DFT results

formula, space group, system, theory, E_vac − E_CBM [eV]
ordered Ge0.5Si0.5O2, Pmn2_1, "(100)-oriented surface, 7.0 Å slab", PBEsol, 5.90
Cs3BrI2, Cmmm, "(100)-oriented surface, 15.7 Å slab", PBEsol, 1.44